Simulation summary

tetragonal intermetallic La2RuPd (P4/mmm, No. 123) by hybrid DFT (HSE06) (remark: doubtful) => average electron speed at the Fermi level 4.847 10⁵ m/s
trigonal CV2 (P-3m1, No. 164) by AM05 (remark: doubtful) => average electron speed at the Fermi level 2.081 10⁵ m/s
PdInAgCu (P4mm), on the lattice of PdAuAgCu by MS-PBEl (remark: doubtful) => average electron speed at the Fermi level 7.148 10⁵ m/s
CaZn2In (Fm-3m) by r²SCAN-L (remark: doubtful) => average electron speed at the Fermi level 10.33 10⁵ m/s
cubic intermetallic Pd3Rh (Pm-3m, No. 221) by r²SCAN+D3(BJ)-ATM (remark: doubtful) => average electron speed at the Fermi level 2.716 10⁵ m/s
Sc2RuNi (P4/mmm), at 10 GPa by WC (remark: doubtful) => average electron speed at the Fermi level 3.951 10⁵ m/s
α-Ta2C (P-3m1), +3.6% shear strain between [11-20] and [1-100] by OFR2 (remark: doubtful) => average electron speed at the Fermi level 4.160 10⁵ m/s
rhombohedral intermetallic Ru2AlCu (R-3m, No. 166), same cell size and shape as Ru2NiCu by HISS => average electron speed at the Fermi level 5.157 10⁵ m/s
cubic intermetallic CoMo (Pm-3m, No. 221) by DFT-PBEsol (remark: not the ground state; doubtful) => average electron speed at the Fermi level 3.002 10⁵ m/s
cubic intermetallic MoAl (Fd-3m, No. 227) by HSEsol (remark: doubtful) => average electron speed at the Fermi level 5.496 10⁵ m/s
cubic intermetallic CaAg2In (Fm-3m, No. 225) by DFT (r2SCAN) (remark: doubtful) => average electron speed at the Fermi level 8.335 10⁵ m/s
cubic intermetallic SrZn2In (F-43m, No. 216), same cell size and shape as SrMg2In by DFT (r2SCAN) (remark: doubtful) => average electron speed at the Fermi level 8.507 10⁵ m/s
FeSi (Pm-3m), +2% biaxial strain in the (110) plane by TPSS (remark: doubtful) => average electron speed at the Fermi level 1.488 10⁵ m/s
tetragonal intermetallic WPt2In (P4/mmm, No. 123) by DFT (r2SCAN) (remark: doubtful) => average electron speed at the Fermi level 4.332 10⁵ m/s
orthorhombic titanium trialuminide (Pmmm, No. 47) by HSEsol (remark: doubtful) => average electron speed at the Fermi level 5.877 10⁵ m/s
CaLuGaSi (Amm2) by optB86b-vdW (remark: doubtful) => average electron speed at the Fermi level 3.076 10⁵ m/s